r²SCAN+rVV10 run on m-HfO2(-111) surface with mixed hydroxylation, 2.3 bridging and 2.3 terminal OH per nm², reaction O-Zr(C5H5)(NMe2)2* + H2O → O-Zr(C5H5)(NMe2)(OH)* + HNMe2 (co-reactant's ligand exchange; following O-H* + ZrCp(NMe2)3 → O-Zr(C5H5)(NMe2)2* + HNMe2; the grafted Zr is bonded to two O of the surface), 1.31 nm² surface cell finished: net Bader charge of the reacting Hf atom at the saddle point = 2.72 e, net Bader charge of the reacting Zr atom at the saddle point = 2.44 e, net Bader charge of the reacting N atom at the saddle point = -1.25 e, net Bader charge of the reacting O atom at the saddle point = -1.27 e, net Bader charge of the reacting H atom at the saddle point = 0.57 e